GaAs (gallium arsenide) (F-43m), interstitial Li at the (110) antiphase boundary, after an in-plane translation from the ideal structure, charge state +1, relative to its most stable bulk site; PBEsol on rescaled r²SCAN geometries (VASP) (remark: not checked against measurements); segregation energy at a site with 1 gallium and 3 arsenic neighbours, 1.0 Å from the fault centre: 0.038 eV; site energy ΔE for 4-fold As coordination, 5.0 Å from the central plane of the planar defect: -0.014 eV
the aqueous oxidation of the Ga-As bond of GaCl2(H2O)-AsH2 (a cluster model of GaAs) by Br2, 3 further explicit waters, etchant at 1 mol/L, multistep oxidation; ωB97M-V/SMD//B3LYP-D4 (remark: this method missed its lab check; includes the metal's uptake of water; the metal may hold too few waters); relative Gibbs energy of the post-reaction complex (25 °C, separated reactants as zero): -198.3 kJ mol⁻¹
electron-impact cracking of RuBr(CO)2 gas to Ru(CO)2⁺ + Br + 2e⁻; B2GP-PLYP-D3(BJ)//ωB97X-D3(BJ) (remark: not checked against measurements); 0 K thermochemical threshold energy: 11.06 eV
Si dangling bond (backed by three O) with added F near the interface of SiO2 on Si(001) (model 3), d_int = 3.6 Å (in a-SiO2, from interface #2); r²SCAN (remark: one site in one model; the site was built around H, so may be tight; a lower structure may be missing; not checked against measurements); binding energy (positive if bound) relative to interstitial F 5.2 Å into the amorphous SiO2 (Fermi level at the VBM of Si): 4.08 eV; binding energy (positive if bound) relative to interstitial F 5.2 Å into the amorphous SiO2 (Fermi level at mid-gap of Si): 3.71 eV; binding energy (positive if bound) relative to interstitial F 5.2 Å into the amorphous SiO2 (Fermi level at the CBM of Si): 3.33 eV